Computed values

Calculations on gaseous WH2Cl2 (name: dichlorodihydridotungsten) with ωB97M-V//ωB97X-D3(BJ) yield a W 5d contribution to the orbital occupied by the extra electron at the optimized anion geometry of 77 %, a Cl 3p contribution to the orbital occupied by the extra electron at the optimized anion geometry of 18 % and an rms radius of the anion orbital holding the extra electron after geometry relaxation of 1.6 Å.

Calculations on N2O adsorbed on bare Rh(111) (coverage 1.01 per nm², intact) with r²SCAN+rVV10 (remark: at best metastable, as a reacted form is lower in r2SCAN+rVV10) yield a d$_{min}$(N_ads-Rh_surf) of 1.96 Å, a largest change in N-N bond length on adsorption of 0.221 Å and a largest N-O bond length change upon adsorption of 0.026 Å.

Calculations on the band of the rock of PH2 bonded to Si (one mode per cell) at the reacting site after the step PH3(g) → PH2* + H* (at two bonded surface atoms (bare Si and bare Si)) on (110)-oriented silicon with hydrogen surface termination outside the reaction site (in-plane cell area of 1.3 nm²) with DFT-PBEsol (remark: not checked against measurements; the product may have lower forms) yield a surface-normal component of the infrared intensity per cell of 0.0 km/mol.

Calculations on Al(CH3)3 adsorbed on Mo(110) precovered with 3.6 CH3 per nm² (1.12 nm² cell) with rev-vdW-DF2 yield a net atoms-in-molecules (AIM) charge of the adsorbate of -0.29 e, an adsorption-induced work function change of -0.26 eV and a highest harmonic wavenumber of the adsorbate of 2997 cm⁻¹.

Calculations on the N-for-O substitution in amorphous In-Ga oxide with 1 In to every 1 Ga (oxygen position formerly bound to one gallium (1.83 Å) and two indium atoms (2.09, 2.10 Å)) with DD-PBE0 (remark: a learned potential made the glass; not checked against measurements, and a related check on crystals missed; a single hole may be bound too weakly; one site in one model; includes a lasting rearrangement of the glass) yield a (+/0) defect level below the bottom of the conduction band of 2.39 eV and a (+/0) defect level above the top of the valence band of 1.06 eV.

With scalar-relativistic LDA, we obtain for the isolated neutral Sr–La diatomic system (state: lowest found, energy reference: free atoms) (remark: not checked against measurements) an interaction energy ΔE$_{int}$ at 2.4 Å of 0.497 eV, an interaction energy ΔE$_{int}$ at 2.6 Å of -0.254 eV, an interaction energy ΔE$_{int}$ at 2.8 Å of -0.654 eV and an interaction energy ΔE$_{int}$ at 3 Å of -0.839 eV.

Calculations on the acid dissociation [Zn(C$_{2}$H$_{4}$NO$_{2}$)(H$_{2}$O)$_{4}$]⁺ ⇌ [Zn(C$_{2}$H$_{4}$NO$_{2}$)(OH)(H$_{2}$O)$_{3}$] + H⁺ in water (ligand, in any protonation state: glycinate) with ωB97M-V/SMD//B3LYP-D4 with no outer waters and a literature proton hydration energy (remark: this method missed its lab check; the method's mean absolute error on like measurements is 4.1 log units) yield a pKa value at 25 °C of 9.1 and a Δ$_{r}$G⦵(25 °C) of 51.8 kJ mol⁻¹.

With r²SCAN+rVV10, we obtain for initially bare amorphous HfO2, after adsorbing 7.5 HF per nm² (1.20 nm² cell) (remark: a rebuilt layer, which a real surface needn't reach; from a provisional projection; one patch of a glass that a learned potential made) an initial-state average ICOHP of the back bonds to O left unbroken, for surface Hf that gains 1 added F neighbours of -4.92 eV and a final-state average ICOHP of the unbroken back bonds to O of surface Hf atoms having 1 added F neighbors of -4.61 eV.

Calculations on the silicon adatom on a (110)-oriented, Si/Ta-terminated surface of CuAl$_{2}$-structure Ta$_{2}$Si (most stable termination, unreconstructed) with DFT (r2SCAN) (remark: not checked against measurements; this ideal face wouldn't be stable in equilibrium) yield a ΔE$_{f}$^eff vs. stoichiometric bulk at 300 °C of 0.14 eV.

With DFT (r2SCAN), we obtain for N in an interstitial position (N$_{\mathrm{i}}$) in gallium monophosphide a nearest-neighbour N–P distance, charge state +1 of 1.70 Å, a nearest-neighbour N–P distance, charge state 0 of 1.62 Å and a nearest-neighbour N–P distance, charge state -1 of 1.63 Å.

Calculations on a lone Ir adatom on pristine Ge(100) (asymmetric dimers, p(2×2) periodicity) with DFT-PBEsol (remark: the same calculation in r2SCAN+rVV10 missed its lab check on metal adatoms; the adatom is metastable, as it's lower once it enters or rearranges the surface) yield an E$_{ads}$ (vs. isolated atom, negative = bound) of -6.509 eV.

With PBE0-D3(BJ)//ωB97X-D3(BJ), we obtain for GeO⁻ formation by electron attachment to gas-phase GeOBr with loss of a neutral bromine atom (remark: not checked against measurements) a thermochemical onset at 0 K of 0.77 eV.

Calculations on the gas-phase dissociative electron attachment e⁻ + P(vinyl)2 → P(vinyl)⁻ (rearranged) + C2H3 with B2GP-PLYP-D3(BJ)//ωB97X-D3(BJ) (remark: not checked against measurements) yield a thermochemical onset at 0 K of 2.41 eV.

Calculations on the TiC(100)-supported Rh_6 cluster (bare support) (lowest-energy geometry found, no chemical reaction with the support) with r²SCAN+rVV10 (remark: this method missed its lab check; a larger cell may hold a lower, longer shape; the program warned about an electronic state) yield an average adatom–adatom binding energy per atom of the cluster, isolated-adatom reference (positive = attractive) of 0.75 eV, an excess energy per atom relative to the bulk metal of 0.88 eV and an E$_{b}$ = (E$_{slab}$ + n E$_{atom}$ − E$_{cluster}$/slab)/n of 4.91 eV.

Calculations on monoclinic ZrO2 (P21/c) with RPBE//rev-vdW-DF2 (remark: not checked against measurements) yield an E$_{form}$ of -3.22 eV atom⁻¹. Experiment gives it a formation enthalpy of -258.1 kcal/mol (monoclinic).

Calculations on an H atom (neighbours Zn at 1.81 Å (which has 4 O), In at 2.05 Å (5 O); nearest O at 2.29 and 2.46 Å) with the most spin in its sphere at interstitial H (charge 0; as H on metal; nearest metals Zn at 1.8 Å, In at 2.0 Å, Zn at 2.8 Å, Zn at 2.9 Å and Zn at 3.0 Å) in amorphous indium zinc oxide with an atomic In:Zn ratio of 1:5 with HSE06 on r²SCAN geometries (remark: a learned potential made the glass; the structure isn't a minimum in HSE06; this form is never the stable one in HSE06) yield a ¹H isotropic hyperfine coupling constant of 949 MHz, a principal value of A(¹H) with the smallest magnitude of 945 MHz, a principal ¹H hyperfine coupling constant of intermediate magnitude of 948 MHz and a ¹H A-tensor principal value (largest by absolute value) of 955 MHz.

Calculations on the 180° domain wall on (21-30) in wurtzite Al0.833Sc0.167N (an IDB* with a kink every 2½ cells, whose step moves those kinks, one random arrangement of 216 sites) with LDA on r²SCAN+rVV10 geometries (remark: not checked against measurements) yield a domain wall energy density of 238 mJ/m².

Calculations on the Σ59 (3 3 10)[1-10] symmetric tilt grain boundary in bcc Nb with DFT (r2SCAN) (remark: this method missed its lab check) yield a grain boundary energy per unit area of 1.23 J/m2 and an excess volume divided by interface area, δV of 0.11 Å.

With LC-ωPBE-D3(BJ)/SMD//B3LYP-D4 with no outer waters, we obtain for the aqueous conversion of [Mn(C2H6O7P2)(H2O)4] (octahedral, sextet, ligand bound by 2 phosphoryl O, protonated at alcohol O and phosphoryl O ×2) to [Mn(C2H6O7P2)(H2O)5] (octahedral, sextet, ligand bound by 1 phosphoryl O, protonated at alcohol O and phosphoryl O ×2) (balanced by liquid water; ligand, in any protonation state: 1-hydroxyethane-1,1-diphosphonate) (remark: not checked against measurements) a standard free energy change ΔG° at 25 °C of 23.8 kJ mol⁻¹.

Calculations on H at an interstitial site in amorphous In-Ga-Zn oxide (In:Ga:Zn = 2:1:3 at. ratio) (averaged over O sites with O–In coordination number 4) with DFT (r2SCAN) (remark: a learned potential made the glass; not checked against measurements) yield a ΔE$_{site}$ relative to the average oxygen site (charge +1) of 0.13 eV.

Calculations on W_4 on clean β-Mo$_{2}$N(001) (lowest-energy geometry found, no chemical reaction with the support) with r²SCAN+rVV10 (remark: this method missed its lab check; rests on an intact structure that is metastable against reacting with the surface; the slab's magnetism may be an artefact) yield an average adatom–adatom binding energy per atom of the cluster, isolated-adatom reference (positive = attractive) of 0.96 eV, a dissociation energy for loss of one atom as an isolated adatom of 1.78 eV, an excess energy per atom relative to the bulk metal of 2.07 eV, an E$_{b}$ = (E$_{slab}$ + n E$_{atom}$ − E$_{cluster}$/slab)/n of 6.28 eV and a ΔE of fission into supported clusters of size 2 and 2 of 2.48 eV.

Calculations on the removal of one surface atom as Al(g) on initially clean Al(100) after adsorption of 0.8 Cl atoms per nm² (surface area of 1.27 nm² per cell) with rev-vdW-DF2//r²SCAN+rVV10 (remark: not checked against measurements; an upper bound) yield a ΔE$_{rem}$ (minimum over sites found, any ligands supplied by the surface) of 3.48 eV.

With r²SCAN on r²SCAN+rVV10 geometries, we obtain for a surface Ti atom (bonded to 5 O, and to Cl of the adsorbate; 0.8 Å below the adsorbate-free surface's top heavy atom) beside the adsorbed product of the step MoO2Cl2 → MoO2Cl* + Cl* on pristine (101) facet of anatase TiO$_{2}$ (surface concentration Γ = 0.86 nm⁻²) (remark: the product may have lower forms) a ground-state q$_{Bader}$(Ti) of 2.27 e and an atoms-in-molecules (AIM) charge on Ti with the core vacancy present and its charge counted of 2.06 e.

With hybrid DFT (HSE06), we obtain for interstitial B (B$_{\mathrm{i}}$) in boron nitride (F-43m) (charge 0, spin 1/2, about C2v symmetry, nucleus: B with 3 N at 1.54 to 1.57 Å and 1 B at 1.55 Å, 2.33 Å from the atom with the most spin, mean of 2 alike) (remark: in a test radical the isotropic part was over 25% off the all-electron value) an a$_{iso}$(¹¹B) of 94.9 MHz and a ¹¹B anisotropic hyperfine constant b (A∥ = a + 2b) of 16.0 MHz.

Calculations on CN adsorbed on α-cristobalite SiO2(101) with 4.9 single silanols per nm² (coverage 0.61 per nm², intact) with HSE06-D3//r²SCAN+rVV10 (remark: the same calculation in r2SCAN+rVV10 missed its lab check; at best metastable, as a reacted form is lower in r2SCAN+rVV10) yield an adsorption energy (negative if bound) of -0.62 eV.

With DFT (r2SCAN), we obtain for an O atom (bonded to 2 Ga and 2 Zn; 3.45 Å from the defect) at interstitial H (charge -1; as a hydroxyl; nearest metals Ga at 2.6 Å, Ga at 2.6 Å, Zn at 3.1 Å, Zn at 3.1 Å and Zn at 3.2 Å) in amorphous InGaZnO$_{4}$ generated with a cooling rate of 3 K/ps (remark: not checked against measurements; a learned potential made the glass; metals trap two of the electrons, and in HSE06 such forms are almost never as stable as charge +1; includes a lasting rearrangement of the glass; without the cell's charged background, about 0.2 eV higher per unit of positive charge; with the core hole its sign may differ) an initial-state contribution to the O 1s binding energy shift from the average over O atoms in the defect-free film of 0.95 eV and an O 1s binding energy shift in the initial-state approximation, relative to the same atom without the defect of 0.11 eV.

With PBEsol (partly with r²SCAN force constants) + T-matrix and Boltzmann transport, we obtain for O-site Se (SeO) in bixbyite diindium trioxide (Ia-3) (1 × 10²⁰ neutral defects per cubic centimeter) (remark: the same calculation in r2SCAN missed its lab check) a relative lowering of the 300 K lattice thermal conductivity of 21 % and an increase in thermal resistivity at room temperature of 21 m K/kW.

With RPBE//PBE0-D3(BJ), we obtain for the gas-phase reaction Co(acac)2 → Co(acac)(CH3) + CH3C(O)CHCO (acac: acetylacetonate) (remark: the same calculation in ωB97M-V missed its lab check on main-group barriers; the saddle lies below the separated products; a bond opens before this saddle, over an unknown barrier) an activation enthalpy ΔH‡ at 298 K, one step of 206.6 kJ mol⁻¹.

With DFT (r2SCAN), we obtain for an unsupported 0.64-nm-thick nanosheet with (100) faces, made of titanium(III) nitride (Fm-3m) (thickness: 3 atomic layers, adsorbate: O (ordered, top side only), coverage: 5.6 atoms/nm²) (remark: this method missed its lab check on elements' work functions; partly reconstructed from the ideal cut) a WF (avg. of top and bottom faces) of 4.86 eV.

With HSE06 on r²SCAN+rVV10 geometries, we obtain for HfO$_{2}$ (polar orthorhombic Pca2₁) doped with Ba on 3.12% of the cation sublattice and charge-balanced by vacancies on 1.56% of O sites ((111) film, biaxial strain ε = -2%, one Hf$_{31}$BaO$_{63}$ quasirandom cell, lowest-lying unconstrained +P to −P path found, 32 f.u.) (remark: not checked against measurements) a polarization switching barrier of 26.6 meV per formula unit.

Calculations on H at an interstitial site in amorphous In-Ga-Zn oxide (In:Ga:Zn = 3:1:1 at. ratio) (E$_{F}$ − E$_{CBM}$ = 0, Δμ = 0 with respect to ½H$_{2}$) with DD-PBE0 (remark: a learned potential made the glass; the activation energy is too high, to judge by measurements) yield a sample-to-sample standard deviation of the sum of the lowest formation energy and the long-range migration barrier, charge state +1 of 0.13 eV.

With rev-vdW-DF2, we obtain for Si-terminated NbSi$_{2}$(10-12) with one Nb atom 4.1 Å below the surface replaced by Ti a height of Ti relative to the top atomic plane of the clean surface of -4.15 Å, an off-center displacement of Ti of 0.01 Å, a r(Ti–nearest Si) of 2.59 Å, a Ti Bader charge of 1.13 e and a maximum displacement of the host atoms of 0.05 Å.